Calculated properties

HSE06 run on Mg2AgInSe4 in No. 121, -0.75% biaxial strain in the (100) plane (remark: without LO-TO splitting) finished: top zone-centre optical mode = 279 cm-1
r2SCAN run on WMo2Ta in No. 123, on the lattice of WMo2Cr finished: average nearest-neighbor distance = 2.670 Å, average nearest-neighbor distance at the 8-coordinate Ta site = 2.690 Å
PBEsol run on MgCdZn2 in Cmmm finished: bulk modulus B = 60 GPa
HISS+SOC run on Au4SnSb in P4/mmm finished: calculated energy band gap = 0.00 eV
PET-OMAD-S (machine-learned potential) run on NiAs-type TiAs finished: cell volume per atom = 17.0 Å³/atom
MACE-MPA-0 (machine-learned potential) run on Ru2Al3 in No. 139 finished: cell volume per atom = 13.8 Å³/atom
PBEsol run on La3YBi4 in No. 65, +6.75% shear strain between [100] and [001] (remark: without LO-TO splitting) finished: top zone-centre optical mode = 162 cm-1
r2SCAN run on CoPdNi2 in No. 160, +2.4% biaxial strain in the (0001) plane finished: density of states N(E) averaged over approximately EF ± 0.2 eV = 1.067 states/eV per atom, average vF = 3.102 10⁵ m/s, spin polarisation in the vicinity of the Fermi level = -70.38 %, maximum local spin moment = 2.072 Bohr magnetons, energy difference ΔE with respect to the unstrained lattice = 15.99 meV per atom, mean in-plane stress σ∥ (positive = tensile) = 8.313 GPa